Calculated properties

ordered ZrCuGe0.5Si0.5As (space group P-4m2, no. 115), neutral V_{Zr}, 32-site supercell by r2SCAN -> avg. 1NN radial relaxation around the defect (+ outward, − inward) -0.035 Å, displacement d_max of the most displaced host atom 0.097 Å